Calculated properties

CH<sub>3</sub>CH<sub>2</sub>I* dissociation to CH<sub>2</sub>CH<sub>2</sub>I* + H* on CO/Ru(0001) with 9.8 CO species/nm², in-plane cell area 1.02 nm² | r2SCAN+rVV10//rev-vdW-DF2 (remark: the same calculation in rev-vdW-DF2 missed its lab check on clean surfaces' barriers; an adsorbed state may be short-lived; only an estimate, as no saddle converged; further bonds break past the saddle) | transition-state energy relative to the separately adsorbed products: 0.42 eV